| Formula | Space group | Theory | Remark | Result |
|---|---|---|---|---|
| Ca2NiRhSn2 | Pmc2_1 | DFT (r2SCAN) | - | (ρλ)_max (worst transport axis) 30.8 ×10⁻¹⁶ Ω m² |
| NbNi6Zn | P4/mmm | DFT (r2SCAN) | - | interband imaginary permittivity ε″ at 0.5 eV 31; interband imaginary permittivity ε″ at 0.75 eV 45; interband imaginary permittivity ε″ at 1 eV 63; interband imaginary permittivity ε″ at 1.25 eV 55; interband imaginary permittivity ε″ at 1.5 eV 53; interband imaginary permittivity ε″ at 2 eV 35 |
| TiCo3H | Pm-3m | DFT (r2SCAN) | - | principal EFG component Vzz at the Ti site 0.00 ×10²¹ V/m²; principal EFG component Vzz at the Co site -1.07 ×10²¹ V/m²; EFG asymmetry (Co) 0.00; unsigned quadrupole coupling constant (QCC) of Co 10.9 MHz; highest Co NQR frequency 2.34 MHz; principal EFG component Vzz at the H site 0.00 ×10²¹ V/m² |
| SrCoAl2 | Cmcm | DFT (r2SCAN) | - | unsigned quadrupole coupling constant (QCC) of Co 37.5 MHz; highest Co NQR frequency 8.03 MHz; principal EFG component Vzz at the Al site 3.22 ×10²¹ V/m²; EFG asymmetry (Al) 0.01; unsigned quadrupole coupling constant (QCC) of Al 11.4 MHz; highest Al NQR frequency 3.42 MHz |
| Sc3ZrFe8 | R3m | DFT (r2SCAN) | - | shortest Fe–Fe distance 2.49 Å; nearest-neighbour Sc–Fe distance 2.91 Å; nearest-neighbour Zr–Fe distance 2.92 Å |
| AgZn3 | P63/mmc | DFT (r2SCAN) | - | principal EFG component Vzz at the Ag site -0.50 ×10²¹ V/m²; EFG asymmetry (Ag) 0.00; principal EFG component Vzz at the Zn site -0.56 ×10²¹ V/m²; EFG asymmetry (Zn) 0.89; unsigned quadrupole coupling constant (QCC) of Zn 1.64 MHz; highest Zn NQR frequency 0.442 MHz |
| CaMgRh | Imma | DFT (r2SCAN) | - | wavelength of the reflectance dip 390 nm; minimum reflectance of the dip 45 % |
| La4RhIn3 | P4/mmm | DFT (r2SCAN) | - | (ρλ)_max (worst transport axis) 38.2 ×10⁻¹⁶ Ω m²; current spin polarisation P -8 % |
| La3GaSi3 | Imm2 | DFT (r2SCAN) | - | N_5d(EF) of La in states/(eV·La atom) 0.62; N_4f(EF) of La in states/(eV·La atom) 0.087; N_4s(EF) of Ga in states/(eV·Ga atom) 0.024; N_4p(EF) of Ga in states/(eV·Ga atom) 0.17; N_3p(EF) of Si in states/(eV·Si atom) 0.18 |
| MnNBr3 | C2/m | r²SCAN+U+rVV10 | - | heat of formation -0.68 eV per atom |
| La2Mg17 | R-3m | DFT (r2SCAN) | metallic, and in good metals electrons carry most of the heat | Pugh's ductility index (B/G) 1.27; vl 5.81 km s⁻¹; transverse wave speed cT 3.60 km s⁻¹; average sound velocity 3.97 km s⁻¹; Debye temperature 405 K; minimum phonon thermal conductivity 0.85 W m-1 K-1 |
| Ti8PdZn3 | P4/mmm | DFT (r2SCAN) | - | principal EFG component Vzz at the Pd site -7.76 ×10²¹ V/m²; EFG asymmetry (Pd) 0.00; unsigned quadrupole coupling constant (QCC) of Pd 124 MHz; highest Pd NQR frequency 37.1 MHz |